Calculated properties

BLYP+D3(BJ) run on potassium gold bromide (KAuBr3), (100)-oriented film, about 11 Å thick (on the ordered crystal's own axes), with I for the outermost Br finished: ionization energy = 5.24 eV
GGA-PBEsol run on Nb5W3 intermetallic (P4/mmm), neutral Nb monovacancy (V_Nb) (site 1 of 3), 32-atom cell, Nb-rich finished: formation energy = 4.92 eV
HSE run on CaNi2P4 (Fddd), (010) surface, 11.5 Å film (remark: doubtful: it includes the strain energy of another functional's geometry) finished: surface energy σ = 0.98 J m⁻²
DD-RSH-CAM run on Bi3InS6 (Cm) finished: calculated maximum gap around the Fermi energy = 1.492 eV, calculated E_LUMO − E_HOMO = 1.492 eV
r2SCAN+rVV10 run on CrIr3 intermetallic (P6_3/mmc), neutral Ir monovacancy (V_Ir), 24-atom cell, Ir-rich (remark: doubtful: it includes the strain energy of another functional's geometry) finished: formation energy = 2.51 eV
HISS run on rubidium iron oxide (Rb3FeO3) (C2/m), Ni incorporated on the Fe sublattice (Ni_Fe), 1 in 4 finished: calculated maximum gap around the Fermi energy = 3.790 eV, calculated E_LUMO − E_HOMO = 3.790 eV, total magnetization of the cell = 2 μ_B, maximum local spin moment = 3.938 μ_B
DFT-LDA run on scandium zinc oxide (Sc3ZnO) (Pm-3m) finished: mean density of states in a window of roughly ±0.4 eV centred on EF = 0.531 states/eV per atom
r2SCAN+rVV10 run on GeAs2Te4 (R-3m), Fe incorporated on the Ge sublattice (Fe_Ge), 14.3% Fe finished: total magnetization of the cell = 4 μ_B, maximum local spin moment = 3.325 μ_B